Calculated properties

crystal & space group & method & result \\
\hline
TiRuIrIn & P42/mmc & r²SCAN & logarithmic average phonon frequency ω_log in r2SCAN 13.4 meV; λ × mean-squared phonon energy 47 meV² \\
tetragonal La2Ru4BP3 & P4mm & r²SCAN & logarithmic average phonon frequency ω_log in r2SCAN 17.4 meV; λL (clean limit, r2SCAN) 71 nm; intrinsic coherence length ξ0 from r²SCAN 261 nm; Fermi-surface variation of the superconducting energy gap Δ calculated with r2SCAN 65 %; twice the first moment of the Eliashberg function α²F(ω) in r2SCAN 327 meV² \\
trigonal Hf3Ru2Pd & P-3m1 & r²SCAN & logarithmic average phonon frequency ω_log in r2SCAN 10.8 meV; λL (clean limit, r2SCAN) 58 nm; intrinsic coherence length ξ0 from r²SCAN 459 nm; Fermi-surface variation of the superconducting energy gap Δ calculated with r2SCAN 82 %; twice the first moment of the Eliashberg function α²F(ω) in r2SCAN 85 meV² \\
hexagonal LuRh3B2 & P6/mmm & r²SCAN & logarithmic average phonon frequency ω_log in r2SCAN 10.2 meV; λL (clean limit, r2SCAN) 56 nm; intrinsic coherence length ξ0 from r²SCAN 68 nm; Fermi-surface variation of the superconducting energy gap Δ calculated with r2SCAN 99 %; twice the first moment of the Eliashberg function α²F(ω) in r2SCAN 418 meV²; Bc(0 K) 65 mT \\
tetragonal Zr2Ga & I4/mcm & r²SCAN & logarithmic average phonon frequency ω_log in r2SCAN 15.4 meV; λL (clean limit, r2SCAN) 60 nm; ξ_clean 168 nm; Fermi-surface variation of the superconducting energy gap Δ calculated with r2SCAN 42 %; twice the first moment of the Eliashberg function α²F(ω) in r2SCAN 161 meV² \\
hexagonal YMgRh4 & P63mc & r²SCAN & logarithmic average phonon frequency ω_log in r2SCAN 15.7 meV; twice the first moment of the Eliashberg function α²F(ω) in r2SCAN 93 meV² \\
orthorhombic Ac2RuZn & Amm2 & r²SCAN & logarithmic average phonon frequency ω_log in r2SCAN 5.9 meV; λL (clean limit, r2SCAN) 78 nm; intrinsic coherence length ξ0 from r²SCAN 70 nm; Fermi-surface variation of the superconducting energy gap Δ calculated with r2SCAN 21 %; twice the first moment of the Eliashberg function α²F(ω) in r2SCAN 61 meV² \\
Sc2TcBe & Fm-3m & r²SCAN & logarithmic average phonon frequency ω_log in r2SCAN 20.1 meV; λL (clean limit, r2SCAN) 51 nm; intrinsic coherence length ξ0 from r²SCAN 104 nm; Fermi-surface variation of the superconducting energy gap Δ calculated with r2SCAN 9 %; twice the first moment of the Eliashberg function α²F(ω) in r2SCAN 437 meV² \\
CsCl-type LiTl & - & r²SCAN & logarithmic average phonon frequency ω_log in r2SCAN 7.0 meV; λL (clean limit, r2SCAN) 30 nm; intrinsic coherence length ξ0 from r²SCAN 343 nm; Fermi-surface variation of the superconducting energy gap Δ calculated with r2SCAN 22 %; twice the first moment of the Eliashberg function α²F(ω) in r2SCAN 148 meV²; Bc(0 K) 24 mT \\
LaY2B6C3 & R-3m & r²SCAN & logarithmic average phonon frequency ω_log in r2SCAN 45.1 meV; λL (clean limit, r2SCAN) 66 nm; intrinsic coherence length ξ0 from r²SCAN 240 nm; Fermi-surface variation of the superconducting energy gap Δ calculated with r2SCAN 25 %; twice the first moment of the Eliashberg function α²F(ω) in r2SCAN 1855 meV² \\
tetragonal PdAg2 & I4/mmm & r²SCAN & logarithmic average phonon frequency ω_log in r2SCAN 11.6 meV; λ × mean-squared phonon energy 24 meV² \\
cubic ScRuSb & F-43m & r²SCAN & logarithmic average phonon frequency ω_log in r2SCAN 12.7 meV; λL (clean limit, r2SCAN) 64 nm; intrinsic coherence length ξ0 from r²SCAN 13 nm; Fermi-surface variation of the superconducting energy gap Δ calculated with r2SCAN 15 %; twice the first moment of the Eliashberg function α²F(ω) in r2SCAN 285 meV² \\
rhombohedral Y2ZrH8 & R-3m & r²SCAN & logarithmic average phonon frequency ω_log in r2SCAN 23.7 meV; λL (clean limit, r2SCAN) 82 nm; intrinsic coherence length ξ0 from r²SCAN 1399 nm; twice the first moment of the Eliashberg function α²F(ω) in r2SCAN 1004 meV² \\
Li2PdGe & F-43m & r²SCAN & logarithmic average phonon frequency ω_log in r2SCAN 14.5 meV; λL (clean limit, r2SCAN) 32 nm; intrinsic coherence length ξ0 from r²SCAN 815 nm; Fermi-surface variation of the superconducting energy gap Δ calculated with r2SCAN 24 %; twice the first moment of the Eliashberg function α²F(ω) in r2SCAN 228 meV² \\
cubic ThPo & Pm-3m & r²SCAN & logarithmic average phonon frequency ω_log in r2SCAN 10.4 meV; twice the first moment of the Eliashberg function α²F(ω) in r2SCAN 15 meV² \\
tetragonal MgCuGe & P4/nmm & r²SCAN & logarithmic average phonon frequency ω_log in r2SCAN 16.7 meV; twice the first moment of the Eliashberg function α²F(ω) in r2SCAN 112 meV² \\
orthorhombic LiN & Immm & r²SCAN & logarithmic average phonon frequency ω_log in r2SCAN 36.3 meV; twice the first moment of the Eliashberg function α²F(ω) in r2SCAN 747 meV² \\
rhombohedral molybdenum triboride & R-3m & r²SCAN & logarithmic average phonon frequency ω_log in r2SCAN 47.9 meV; twice the first moment of the Eliashberg function α²F(ω) in r2SCAN 1008 meV² \\
tetragonal YPdSi3 & I4mm & r²SCAN & logarithmic average phonon frequency ω_log in r2SCAN 14.1 meV; λL (clean limit, r2SCAN) 51 nm; intrinsic coherence length ξ0 from r²SCAN 77 nm; Fermi-surface variation of the superconducting energy gap Δ calculated with r2SCAN 60 %; twice the first moment of the Eliashberg function α²F(ω) in r2SCAN 369 meV² \\
TiAl3-type TaPd3 & - & r²SCAN & logarithmic average phonon frequency ω_log in r2SCAN 15.2 meV; λ × mean-squared phonon energy 51 meV² \\
tetragonal CuPH & P4/nmm & r²SCAN & logarithmic average phonon frequency ω_log in r2SCAN 19.9 meV; λL (clean limit, r2SCAN) 47 nm; intrinsic coherence length ξ0 from r²SCAN 5468 nm; twice the first moment of the Eliashberg function α²F(ω) in r2SCAN 435 meV² \\
A15 Mo3Sn & - & r²SCAN & logarithmic average phonon frequency ω_log in r2SCAN 20.6 meV; λL (clean limit, r2SCAN) 45 nm; intrinsic coherence length ξ0 from r²SCAN 422 nm; Fermi-surface variation of the superconducting energy gap Δ calculated with r2SCAN 39 %; twice the first moment of the Eliashberg function α²F(ω) in r2SCAN 237 meV² \\
SrAuSi3 & I4mm & r²SCAN & logarithmic average phonon frequency ω_log in r2SCAN 18.7 meV; λL (clean limit, r2SCAN) 47 nm; intrinsic coherence length ξ0 from r²SCAN 636 nm; Fermi-surface variation of the superconducting energy gap Δ calculated with r2SCAN 53 %; twice the first moment of the Eliashberg function α²F(ω) in r2SCAN 310 meV² \\
tetragonal Y3Sc6Tl2PbC3 & P4/mmm & r²SCAN & logarithmic average phonon frequency ω_log in r2SCAN 24.9 meV; λ × mean-squared phonon energy 124 meV² \\